{"formula": "4H-SiC", "case": "Pd_{Si} center, 4H crystal, hexagonal (h) silicon lattice site, Q = +1, electron spin 1/2, roughly C3v defect geometry", "xc": "HSE06", "total spin population on the C atoms [electrons]": 0.64, "total spin population on the Pd atoms [electrons]": 0.26, "total spin population on the Si atoms [electrons]": 0.10}